r²SCAN + spin-orbit coupling + Boltzmann transport with a constant relaxation time predicts that molybdenum iridium boride (Mo2IrB2) (No. 58) (structure optimized with r2SCAN, axes chosen so that b > a > c) (remark: the same calculation in r2SCAN missed its lab check on Hall coefficients for a constant mean free path; the mean Hall coefficient's sign depends on the scattering that is assumed) has an ordinary R_H at 295 K (H ∥ a, low-field limit, negative if electron-like) of -3.92 ×10⁻¹⁰ m³/C, an ordinary Hall effect (OHE) coefficient in a weak b-axis magnetic field at 295 K (negative for electrons) of -10.5 ×10⁻¹⁰ m³/C, an ordinary Hall coefficient R_0 in the low-field limit (T = 295 K, H ∥ c, negative for electrons) of 1.34 ×10⁻¹⁰ m³/C and an ordinary ⟨R_H⟩ (295 K, B → 0, orientation average) of -4.36 ×10⁻¹⁰ m³/C.

r²SCAN + Boltzmann transport with a constant relaxation time gives Cr3Si-type Nb3Rh (DFT-r2SCAN optimised crystal structure) (remark: this method missed its lab check on Hall coefficients for a constant mean free path) a low-field ordinary Hall constant at 295 K (positive if hole-like) of -0.021 ×10⁻¹⁰ m³/C.

HSE06 + Boltzmann transport with a constant mean free path predicts that rubidium silver fluoride (RbAgF3) (No. 140) (DFT-r2SCAN optimised crystal structure) (remark: the same calculation in r2SCAN missed its lab check; the mean Hall coefficient's sign depends on the scattering that is assumed) has an ordinary R_H at 295 K (H ∥ a, low-field limit, negative if electron-like) of -9.38 ×10⁻¹⁰ m³/C, an ordinary Hall coefficient R_0 in the low-field limit (T = 295 K, H ∥ c, negative for electrons) of 8.60 ×10⁻¹⁰ m³/C and an ordinary ⟨R_H⟩ (295 K, B → 0, orientation average) of -3.39 ×10⁻¹⁰ m³/C.

r²SCAN + Boltzmann transport with a constant relaxation time predicts that 4H-Ag (DFT-r2SCAN optimised crystal structure) (remark: this method missed its lab check on Hall coefficients for a constant mean free path) has an ordinary R_H at 295 K (H ∥ a, low-field limit, negative if electron-like) of -0.992 ×10⁻¹⁰ m³/C, an ordinary Hall coefficient R_0 in the low-field limit (T = 295 K, H ∥ c, negative for electrons) of -0.803 ×10⁻¹⁰ m³/C and an ordinary ⟨R_H⟩ (295 K, B → 0, orientation average) of -0.929 ×10⁻¹⁰ m³/C.

LAK + Boltzmann transport with a constant relaxation time predicts that copper selenide (CuSe2) (No. 58) (structure optimized with r2SCAN, axes chosen so that b > a > c) (remark: the same calculation in r2SCAN missed its lab check on Hall coefficients for a constant mean free path) has an ordinary R_H at 295 K (H ∥ a, low-field limit, negative if electron-like) of 1.54 ×10⁻¹⁰ m³/C, an ordinary Hall effect (OHE) coefficient in a weak b-axis magnetic field at 295 K (negative for electrons) of 2.56 ×10⁻¹⁰ m³/C, an ordinary Hall coefficient R_0 in the low-field limit (T = 295 K, H ∥ c, negative for electrons) of 3.62 ×10⁻¹⁰ m³/C and an ordinary ⟨R_H⟩ (295 K, B → 0, orientation average) of 2.58 ×10⁻¹⁰ m³/C.

PBEsol + Boltzmann transport with a constant mean free path predicts that intermetallic Lu5Ir3 (No. 193) (DFT-r2SCAN optimised crystal structure) (remark: the same calculation in r2SCAN missed its lab check; the mean Hall coefficient's sign depends on the scattering that is assumed; may not be converged) has an ordinary R_H at 295 K (H ∥ a, low-field limit, negative if electron-like) of -7.18 ×10⁻¹⁰ m³/C, an ordinary Hall coefficient R_0 in the low-field limit (T = 295 K, H ∥ c, negative for electrons) of 2.88 ×10⁻¹⁰ m³/C and an ordinary ⟨R_H⟩ (295 K, B → 0, orientation average) of -3.83 ×10⁻¹⁰ m³/C.

PBEsol + Boltzmann transport with a constant mean free path gives intermetallic Sr3Au2 (No. 148) (DFT-r2SCAN optimised crystal structure) (remark: the same calculation in r2SCAN missed its lab check; the mean Hall coefficient's sign depends on the scattering that is assumed) an ordinary R_H at 295 K (H ∥ a, low-field limit, negative if electron-like) of 4.32 ×10⁻¹⁰ m³/C, an ordinary Hall coefficient R_0 in the low-field limit (T = 295 K, H ∥ c, negative for electrons) of 5.47 ×10⁻¹⁰ m³/C and an ordinary ⟨R_H⟩ (295 K, B → 0, orientation average) of 4.71 ×10⁻¹⁰ m³/C.

HSE06 + Boltzmann transport with a constant mean free path gives titanium arsenide (TiAs2) (No. 58) (structure optimized with r2SCAN, axes chosen so that b > a > c) (remark: the same calculation in r2SCAN missed its lab check; so anisotropic that a polycrystal's value can lie far from the mean) an ordinary R_H at 295 K (H ∥ a, low-field limit, negative if electron-like) of 2.13 ×10⁻¹⁰ m³/C, an ordinary Hall effect (OHE) coefficient in a weak b-axis magnetic field at 295 K (negative for electrons) of -2.18 ×10⁻¹⁰ m³/C, an ordinary Hall coefficient R_0 in the low-field limit (T = 295 K, H ∥ c, negative for electrons) of -49.6 ×10⁻¹⁰ m³/C and an ordinary ⟨R_H⟩ (295 K, B → 0, orientation average) of -16.6 ×10⁻¹⁰ m³/C.